DFT results

Crystal; Space group; Case; Method; Remark; Result
CrB-type VB; -; -; PBEsol+DMFT; -; "largest lasting moment of a d shell in the paramagnet 0.060 μB; largest instantaneous moment of a d shell 1.765 μB; mass enhancement of the quasiparticles 1.178"
hexagonal TiNiIn; P6₃/mmc, No. 194; -; PBEsol+DMFT; -; "largest lasting moment of a d shell in the paramagnet 0.249 μB; largest instantaneous moment of a d shell 1.657 μB; mass enhancement of the quasiparticles 1.275"
Co6AlGa; P4/mmm; 1 + 1 superlattice; PBEsol+DMFT; -; "largest lasting moment of a d shell in the paramagnet 0.917 μB; largest instantaneous moment of a d shell 1.625 μB; mass enhancement of the quasiparticles 2.119"
Nb₂Co₃Si Laves phase; -; -; PBEsol+DMFT; -; "largest lasting moment of a d shell in the paramagnet 0.161 μB; largest instantaneous moment of a d shell 1.740 μB; mass enhancement of the quasiparticles 1.280"
Ni₂SnTe₂; -; isolated sheet; PBEsol+DMFT; -; "largest lasting moment of a d shell in the paramagnet 0.056 μB; largest instantaneous moment of a d shell 0.977 μB; mass enhancement of the quasiparticles 1.177"
orthorhombic Ni₂MnFe; Pmmm, No. 47; 3 + 3 superlattice; PBEsol+DMFT; -; "largest lasting moment of a d shell in the paramagnet 2.941 μB; largest instantaneous moment of a d shell 3.267 μB"
tetragonal Ti₂Cd; I4/mmm, No. 139; -; PBEsol+DMFT; -; "largest lasting moment of a d shell in the paramagnet 0.122 μB; largest instantaneous moment of a d shell 1.698 μB; mass enhancement of the quasiparticles 1.202"
CrCu2In; Fm-3m; -; PBEsol+DMFT; -; "largest lasting moment of a d shell in the paramagnet 3.999 μB; largest instantaneous moment of a d shell 4.137 μB"
monoclinic CrMnAsP; P2₁, No. 4; 2 + 2 superlattice; PBEsol+DMFT; -; "largest lasting moment of a d shell in the paramagnet 1.377 μB; largest instantaneous moment of a d shell 2.318 μB; mass enhancement of the quasiparticles 2.188"
tetragonal Fe₃Ir₄Cu; P4/mmm, No. 123; -; PBEsol+DMFT; not the ground state; "largest lasting moment of a d shell in the paramagnet 2.217 μB; largest instantaneous moment of a d shell 2.552 μB"
Hf2FeIr; Fm-3m; -; PBEsol+DMFT; -; "largest lasting moment of a d shell in the paramagnet 0.954 μB; largest instantaneous moment of a d shell 1.859 μB; mass enhancement of the quasiparticles 2.436"
Zr2V2GeSi; P4mm; -; PBEsol+DMFT; -; "largest lasting moment of a d shell in the paramagnet 0.169 μB; largest instantaneous moment of a d shell 1.860 μB; mass enhancement of the quasiparticles 1.201"
ZrVPt4Ga2; P-6m2; 1 + 1 superlattice; PBEsol+DMFT; -; "largest lasting moment of a d shell in the paramagnet 0.865 μB; largest instantaneous moment of a d shell 2.170 μB; mass enhancement of the quasiparticles 1.535"
PtRhCo8; P4/m; 1 + 1 superlattice; PBEsol+DMFT; -; "largest lasting moment of a d shell in the paramagnet 0.755 μB; largest instantaneous moment of a d shell 1.630 μB; mass enhancement of the quasiparticles 2.142"
orthorhombic WPtRhCo; Ama2, No. 40; 1 + 1 superlattice; PBEsol+DMFT; -; "largest lasting moment of a d shell in the paramagnet 0.417 μB; largest instantaneous moment of a d shell 1.525 μB; mass enhancement of the quasiparticles 1.411"
orthorhombic Mn₂NiPdAl₄; Pmmm, No. 47; 1 + 1 superlattice; PBEsol+DMFT; -; "largest lasting moment of a d shell in the paramagnet 2.377 μB; largest instantaneous moment of a d shell 2.815 μB"
tetragonal SmCoGe; P4/nmm, No. 129; -; PBEsol+DMFT; -; "largest lasting moment of a d shell in the paramagnet 0.270 μB; largest instantaneous moment of a d shell 1.437 μB; mass enhancement of the quasiparticles 1.299"
beta-Cr₂N; P3̄1m, No. 162; -; PBEsol+DMFT; -; "largest lasting moment of a d shell in the paramagnet 0.456 μB; largest instantaneous moment of a d shell 2.056 μB; mass enhancement of the quasiparticles 1.527"
CoVS3; P21/m; -; PBEsol+DMFT; -; "largest lasting moment of a d shell in the paramagnet 0.464 μB; largest instantaneous moment of a d shell 1.877 μB; mass enhancement of the quasiparticles 1.440"
LuNiAl2; Cmcm; -; PBEsol+DMFT; -; "largest lasting moment of a d shell in the paramagnet 0.000 μB; largest instantaneous moment of a d shell 0.981 μB; mass enhancement of the quasiparticles 1.044"
tetragonal TaTiCo₆; P4/nmm, No. 129; 2 + 2 superlattice; PBEsol+DMFT; -; "largest lasting moment of a d shell in the paramagnet 0.401 μB; largest instantaneous moment of a d shell 1.614 μB; mass enhancement of the quasiparticles 1.586"
orthorhombic Y₄PdPtAl₂; Pmm2, No. 25; 1 + 1 superlattice; PBEsol+DMFT; -; "largest lasting moment of a d shell in the paramagnet 0.020 μB; largest instantaneous moment of a d shell 0.746 μB; mass enhancement of the quasiparticles 1.001"
tetragonal CaCo₂SiGe; I4mm, No. 107; -; PBEsol+DMFT; -; "largest lasting moment of a d shell in the paramagnet 0.098 μB; largest instantaneous moment of a d shell 1.369 μB; mass enhancement of the quasiparticles 1.248"
VFeNi2; P4/mmm; -; PBEsol+DMFT; -; "largest lasting moment of a d shell in the paramagnet 0.617 μB; largest instantaneous moment of a d shell 1.881 μB; mass enhancement of the quasiparticles 1.669"